Formula; Space group; Case; Method; Remark; Result
single-layer AlTe with a GaSe-type structure stacked on polar single-layer α-In2Se3; -; 1×1 on 1×1 cells, the polar layer strained to fit; r2SCAN+rVV10; not checked against measurements; "biaxial strain of the α-In2Se3 layer 1.23 %; magnitude of the electrostatic potential step across a lone α-In2Se3 layer on this lattice 1.339 V; biaxial strain of the GaSe-type AlTe layer 0.00 %"
a free-standing (-111) film of 2 cation layers cut from monoclinic (P21/c) ZrO2; -; with 4 × (O replaced by 2 F) on each face per 44 Å² cell; HSE06 on r2SCAN+rVV10 geometries; "not checked against measurements; it may have no barrier to the lower form; only metastable; the k-mesh can miss a band edge"; "electron affinity χ referenced to the bulk CBM on the side with the higher vacuum level 5.44 eV; electron affinity E_vac − EC (bulk EC, lower of the two faces' vacuum levels) 5.36 eV"
acetylacetone (enol) adsorbed on fluorinated bixbyite Y2O3(111), with 3.1 bridging F per nm²; -; molecular adsorption, coverage 0.52 nm⁻²; ωB97M-V//r2SCAN+rVV10; "not checked against measurements; at best metastable, as a reacted form is lower in r2SCAN+rVV10"; Ead (negative values indicate attraction to the surface) -1.78 eV
Al(C2H5)F2 adsorbate on Al3Ti(110), Al-terminated; -; -; r2SCAN+rVV10//rev-vdW-DF2; the same calculation in rev-vdW-DF2 missed its lab check on binding energies; "harmonic Gibbs free energy of adsorption at 10 Pa and 200 °C -0.81 eV; harmonic Gibbs free energy of adsorption at 10 Pa and 300 °C -0.53 eV; harmonic Gibbs free energy of adsorption at 10 Pa and 400 °C -0.25 eV"
cubic GaAs; -; substitutional Ti impurity at the Ga site (Ti_Ga), +1 charge state, 1 × 10²⁰ defects per cm³, excluding phonon scattering by free carriers; r2SCAN + T-matrix and Boltzmann transport; "this method missed its lab check on dopants that give free carriers; the defect's scattering is probably a little low"; "mean defect scattering rate of 0.5 THz phonons 0.051 ns⁻¹; mean defect scattering rate of 1 THz phonons 1.1 ns⁻¹; mean defect scattering rate of 1.5 THz phonons 8.0 ns⁻¹; mean defect scattering rate of 2 THz phonons 35 ns⁻¹; mean defect scattering rate of 3 THz phonons 38 ns⁻¹; mean defect scattering rate of 4 THz phonons 4.7 ns⁻¹"
Mo3Si; Pm-3n; Ni on Mo's site; LAK + defect scattering theory; not checked against measurements; Δρ0/c in the dilute limit 24.8 μΩ cm per at.%
clean SnO2(110) (rutile); -; reaction Sn(OCH3)4* + 4 H* (on O) → Sn vacancy holding 4 H + Sn(OCH3)4(g) at a top Sn atom (originally bonded to 5 O), cell area 1.29 nm²; HSE06-D3(BJ)//r2SCAN+rVV10; "not checked against measurements; a state may be metastable; sensitive to the slab's thickness"; energy change on desorption of the etch product 3.44 eV
hydroxylated monoclinic HfO2(-111) (2.3 terminal OH and 2.3 bridging OH per nm²) with adsorbed TiI4; -; molecular adsorption, coverage 0.76 nm⁻²; RPBE-D3//r2SCAN+rVV10; "not checked against measurements; a bond of the surface opens"; Ead (negative values indicate attraction to the surface) -2.04 eV